First-principles data

Within DFT-r2SCAN, the (100) facet of CaPd4Sb3Sr2 [P-4m2] (terminated by SrPd2Sb2 over SrCaPd2Sb) is found to have a work function Φ of 3.99 eV. Within DFT-r2SCAN, the (010) facet of Cr2CuO6 [P-1] (terminated by half a layer of Cu over O) is found to have a work function Φ of 6.11 eV.